When In<sub>3</sub>SbSeS in Cmcm is calculated with HISS+SOC (remark: doubtful: the cell and its end members may not have kept one structure), the energy of mixing from In3SbSe2 and In3SbS2 in the I4/mmm structure is 0.739 meV/atom.